At the r²SCAN+rVV10 level, a free-standing slab model of the anatase (I41/amd) TiO2 (112) surface containing 6 cation layers (with 1 × (O added as a peroxide) on each face per 29 Å² cell) (remark: not checked against measurements) shows a surface stress f along the 5.34 Å cell axis (f > 0 for tension) of -0.63 N/m, a tension-positive surface stress at right angles to the cell's 5.34 Å side of -0.59 N/m and an absolute shear surface stress along the 5.34 Å lattice vector of 0.00 N/m.